HSE06, as a correction to r2SCAN+rVV10 gives the (100) surface plane of LiBiTiO4 (space group P2/c, no. 13) (against: CdTe) an IP (HSE06) of 5.24 eV and an electron affinity χ calculated with HSE06 of 1.68 eV. HSE06, as a correction to r2SCAN+U+rVV10 gives the (100) surface plane of Mg3NiO4 (space group Pm-3m, no. 221) (against: Si) (remark: from the mean of two faces 0.4 eV apart) an IP (HSE06) of 5.78 eV and an electron affinity χ calculated with HSE06 of 0.69 eV. HSE06, as a correction to r2SCAN+rVV10 predicts that the (101) surface plane of KLi2NbS4 (space group I-42m, no. 121) (against: InP) (remark: about 1.5 eV more on a face of like energy) has an IP (HSE06) of 5.62 eV and an electron affinity χ calculated with HSE06 of 2.60 eV. HSE06, as a correction to r2SCAN+rVV10 predicts that the (001) surface plane of ZnTcO3F3 (space group P21, no. 4) (remark: about 0.9 eV more on a face of like energy) has an IP (HSE06) of 9.72 eV and an electron affinity χ of the lowest-energy surface calculated with HSE06 of 5.89 eV. HSE06, as a correction to r2SCAN+rVV10 predicts that the (11-2) surface plane of MgNiIn4Al4F30 (space group P-1, no. 2) (remark: about 0.9 eV more on a face of like energy) has an IP (HSE06) of 11.03 eV and an electron affinity χ of the lowest-energy surface calculated with HSE06 of 7.64 eV. HSE06, as a correction to r2SCAN+rVV10 gives the (10-1) surface plane of RbKCuP (space group P21/m, no. 11) an IP (HSE06) of 1.58 eV and an electron affinity χ of the lowest-energy surface calculated with HSE06 of -0.27 eV. HSE06, as a correction to r2SCAN+rVV10 predicts that the (010) surface plane of In4Al2S9 (space group Cmc21, no. 36) (against: water) has an IP (HSE06) of 7.28 eV and an electron affinity χ calculated with HSE06 of 4.61 eV. HSE06, as a correction to r2SCAN+rVV10 gives the (0001) surface plane of LiSbO3 (space group R-3, no. 148) (against: InP) an IP (HSE06) of 8.10 eV and an electron affinity χ calculated with HSE06 of 3.21 eV. HSE06, as a correction to r2SCAN+rVV10 gives the (100) surface plane of Cu2Si2S5 (space group Cmc21, no. 36) (against: water) an IP (HSE06) of 5.81 eV and an electron affinity χ calculated with HSE06 of 3.15 eV. HSE06, as a correction to r2SCAN+rVV10 gives the (100) surface plane of Ag3TaTe4 (space group P-43m, no. 215) (against: TiO2) an IP (HSE06) of 4.66 eV and an electron affinity χ calculated with HSE06 of 2.76 eV. HSE06, with the vacuum from r2SCAN+rVV10 predicts that the (101) surface plane of SnICl (space group Pnma, no. 62) has an IP (HSE06) of 6.37 eV and an electron affinity χ of the lowest-energy surface calculated with HSE06 of 3.34 eV. HSE06, as a correction to r2SCAN+rVV10 gives the (100) surface of Sr2ZnIrO6 (space group I4/m) (remark: about 1.1 eV less on a face of like energy) an IP (HSE06) of 6.84 eV and an electron affinity χ of the lowest-energy surface calculated with HSE06 of 5.11 eV. HSE06, as a correction to r2SCAN+rVV10 predicts that the (001) surface plane of BiHgF8 (space group P-1, no. 2) (atoms: as cut) has an IP (HSE06) of 11.60 eV and an electron affinity χ calculated with HSE06 of 8.60 eV. HSE06, as a correction to r2SCAN+U+rVV10 gives the (021) surface of CaMo3F20 (space group P-1) an IP (HSE06) of 11.13 eV and an electron affinity χ of the lowest-energy surface calculated with HSE06 of 6.56 eV. HSE06, as a correction to r2SCAN+rVV10 gives the (201) surface plane of Ga(OH)2F (space group C2, no. 5) (against: InP) (remark: a learned potential puts a cut that couldn't be used 0.16 J/m² lower) an IP (HSE06) of 9.36 eV and an electron affinity χ calculated with HSE06 of 3.47 eV. HSE06, as a correction to r2SCAN+rVV10 predicts that the (100) surface plane of BeCrO4 (space group I-4, no. 82) has an IP (HSE06) of 9.93 eV and an electron affinity χ of the lowest-energy surface calculated with HSE06 of 5.84 eV.